Calculated properties

DFT (r2SCAN) gives In2B2N2SbAs [R3m] (m/n superlattice, m = 2, n = 2) a density of states N(E) averaged over approximately EF ± 0.4 eV of 0.065 states/eV per atom.
MACE-MPA-0 (machine-learned potential) predicts that NbWRe [Cmmm] (1 + 1 superlattice) has a shear modulus (VRH average) of 131.9 GPa, an isotropic Young's modulus in the Voigt–Reuss–Hill (VRH) scheme of 352.2 GPa, a νH of 0.334, a longitudinal sound velocity vl (polycrystalline) of 5.812 km s⁻¹, a polycrystalline shear wave velocity of 2.898 km s⁻¹ and a Debye temperature (elastic) of 381.7 K.
DFT (PBEsol) gives Cd2MgZnO4 [P-4m2] (m/n superlattice, m = 1, n = 1) a ΔHf of -1.5 eV atom⁻¹.
DFT (PBEsol) gives HfZrTi2O8 [P21] (m/n superlattice, m = 2, n = 2) a V/N of 11 Å^3/atom.
DFT (PBEsol) predicts that Sc2AlN3 [Immm] (remark: doubtful: it includes the strain energy of another functional's geometry) has a ΔHf of -1.7 eV atom⁻¹.
DFT (r2SCAN) gives SrPdPt [P-4m2] (2 + 2 superlattice) a V/N of 20 Å^3/atom.
HSE06@PBE gives tetrachlorostannane [P2/c] a calculated Eg of 3.8 eV.
MACE-MPA-0 (machine-learned potential) gives Ta2Nb2AsP3 [Cm] (1 + 1 superlattice) a ΔHf of -0.8 eV atom⁻¹.
PET-MAD-S 1.6 (machine-learned potential) predicts that HfTiWMoSi4 [Pm] (m/n superlattice, m = 2, n = 2) (remark: doubtful: it relaxed to a cell whose proportions differ from the given one's by over 8%) has a bulk modulus K of 165 GPa.
r2SCAN+D3(BJ) gives Be2Br3Cl [Cm] a lattice parameter a of 11.64 Å, a cell parameter along the b axis of 5.441 Å, a cell parameter along the c axis of 5.439 Å, a mass density of 3.193 g/cm³, an average distance from each atom to its closest neighbor of 2.107 Å and a β (conventional cell) of 117.7 °.
hybrid DFT (HSE06) predicts that CdHgSe2 [P3m1] has a calculated Eg of 0.3 eV.
DFT (PBE) predicts that MgCdO2 [Cm] has a mass density of 4.851 g/cm³, an average distance from each atom to its closest neighbor of 2.050 Å, a lattice parameter a of 12.45 Å, a cell parameter along the b axis of 3.461 Å, a cell parameter along the c axis of 6.071 Å and a β (conventional cell) of 118.0 °.